Simulation summary

According to DFT (r2SCAN), Mg on Al's site next to interstitial H in α-Al2O3 [R-3c] (in its lowest form at each charge) (remark: not checked against measurements) has a V_rel (q = 0) of 6.3 Å3, a formation energy sensitivity to equibiaxial tensile strain in the (001) plane for the defect with charge 0, ∂E_form/∂ε of -161 meV/%, a strain sensitivity of the defect formation energy under [100] uniaxial tensile stress, signed minimum over orientations (q = 0) of -90 meV/% and a dE_f/dε for uniaxial stress ∥ [100] (ε > 0 in tension, q = 0, max. over orientations) of -36 meV/%.
At the RPBE level, substitutional Cl (Cl_W) in the off-centre configuration in Si₃W₅ [I4/mcm, no. 140] (W-16k site) (remark: not checked against measurements) shows a ΔEf relative to the most stable Cl site (W-rich limit set by E_f = 0 for a native defect) of 0.05 eV, a ΔEf relative to the most stable Cl site (Si-rich limit set by E_f = 0 for a native defect) of 0.00 eV and a defect formation energy relative to the lowest-energy Cl site, with chemical potentials halfway between their extremes of 0.00 eV.
At the LAK level, CaGa [Cmcm, no. 63] (r²SCAN meta-GGA geometry, axes labelled b, c, a from longest to shortest) (remark: the lattice has imaginary phonons at 295 K in one or more functionals) shows an average Fermi velocity of 6.77 ×10⁵ m/s.
According to r2SCAN+rVV10//rev-vdW-DF2, the reaction SiClI* → SiCl* + I* on Si-terminated TiSi(210) (axes b < c < a) (remark: not checked against measurements) has a reaction energy for separately adsorbed reactants and products of 0.12 eV.